First-principles data

amorphous In-Ga-Zn-O (In:Ga:Zn = 3:2:1), Ga atom (bonded to 5 O; 3.45 Å from the defect) at an O vacancy holding two H (charge +2; as one H on metal and a hydroxyl; the missing O was bonded to 3 In and 1 Ga; nearest metals In at 2.1 Å, In at 2.2 Å, Ga at 2.4 Å, In at 2.4 Å and Ga at 3.7 Å) / DFT-r2SCAN (remark: such values missed their lab check; a learned potential made the glass) / ⁷¹Ga quadrupole coupling constant (C_Q) -29.9 MHz / EFG tensor asymmetry 0.28
4H-SiC (P63mc), O on C's site next to S on C's site, in its lowest form at each charge / DD-r2SCAN (remark: not checked against measurements) / defect relaxation volume for q = 0 14.7 Å^3 / biaxial strain coefficient of the formation energy, (001) plane, tensile strain positive, charge state q = 0 -546 meV/% / strain derivative of the defect formation energy for uniaxial stress along [100] (tensile strain positive), charge state 0, minimum over defect orientations -265 meV/% / maximum ∂E_form/∂ε over orientations, uniaxial tension along [100] with lateral relaxation, charge state 0 -129 meV/%
polar orthorhombic (Pca21) HfO₂ with Y on 6.25% of the cation sites and Mo on 3.12% of the cation sites, unstressed, one Hf₂₉Y₂MoO₆₄ SQS, uniform polarization inversion, SA-type oxygen displacement across the cation planes, Pbcm structure on the path / r2SCAN+rVV10 / mean anion displacement between the two polarization states, relative to the cations 0.695 Å / path-averaged Z* per anion -2.04 e
cubic yttrium oxide, silicon–zirconium defect pair (Si(Y)–Zr(Y)), charge +1, spin 1/2, on the Y site with 6 O at a mean 2.28 Å and the Y site with 6 O at a mean 2.28 Å, about C1 symmetry, nucleus: O with 3 Y at 2.25 to 2.28 Å and 1 Zr at 2.27 Å, 2.27 Å from the atom with the most spin / DD-PBE0 on HSE06 geometries (remark: this charge is never the stable one) / a_iso(¹⁷O) -12.8 MHz / axial component of the ¹⁷O hyperfine tensor, (A∥ − A_iso)/2 -4.50 MHz / ¹⁷O C_Q -1.28 MHz / atomic spin population (Voronoi partitioning) 0.070 electrons
gas-phase dissociative electron attachment e⁻ + Y(NH2)(OEt)2 → Y(OEt)2 + NH2⁻ / ωB97M-V//ωB97X-D3(BJ) (remark: not checked against measurements) / thermochemical threshold at 0 K 3.43 eV
A-lanthanum oxide, vanadium-for-lanthanum substitution, total magnetic moment 1 μB for q = +1 and 2 μB for q = 0 / DFT-HSE06 / configuration-coordinate difference ΔQ between the q = +1 and q = 0 equilibrium geometries 2.56 amu^½ Å / largest atomic displacement between the +1 and 0 charge states 0.15 Å
am-HfO₂ with a surface OH concentration of 6.7 per nm², C atom (in C7H12HfNO; bonded to H, 2 C and Hf; one of 5 alike) of the adsorbed product of the step O-Hf(C5H5)(NMe2)2* + H2O → O-Hf(C5H5)(NMe2)(OH)* + HNMe2 (earlier: HfCp(NMe2)3 binds at O-H and loses NMe2 as HNMe2), adsorbed at an areal density of 0.84/nm² / r2SCAN on r2SCAN+rVV10 geometries (remark: one small patch, and a learned potential made the glass; the product may have lower forms) / ground-state QTAIM charge of C -0.07 e / Bader charge on core-ionised C, counting the hole's positive charge -1.29 e / number of electrons gained by the adsorbate on core-hole formation from Bader analysis, which overestimates the charge transfer 0.14 / range of initial-state C 1s core-level shifts among like atoms (max − min) 0.09 eV
bare Mo(110) slab, surface Mo atom (bonded to 10 Mo, and to C of the adsorbate; level with the adsorbate-free surface's top heavy atom; one of 3 alike) beside intact adsorbed CoCp2, adsorbed at an areal density of 0.89/nm² / r2SCAN on r2SCAN+rVV10 geometries (remark: partly dissociated, with a bond stretched by over 18%) / ground-state QTAIM charge of Mo 0.27 e / Bader charge on core-ionised Mo, counting the hole's positive charge -0.19 e / range of initial-state Mo 3d5/2 core-level shifts among like atoms (max − min) 0.05 eV